{"compound": "EuPdGe2", "space_group": "Immm", "method": "PBE+U", "ΔEf [eV per atom]": -0.6}
{"compound": "MnCuSeTe", "space_group": "Fmm2, No. 42", "method": "MACE-MPA-0 (machine-learned potential)", "remark": "not the ground state; doubtful: it includes the strain energy of another functional's geometry", "ΔEf [eV per atom]": -0.2}